silicon, Hᵢ–Sb(Si) center, charge 0, C3v symmetry | r2SCAN meta-GGA | length of the H–Si bond at the defect center in a supercell of 64 lattice sites with single-k-point sampling 1.557 angstrom | total spin moment m_spin 0 μB
alpha-quartz SiO2 (P3221), S on O's site next to interstitial H, charge -1, C1 symmetry | RPBE at r2SCAN's lattice | hydrogen–silicon bond distance in the defect center 1.487 angstrom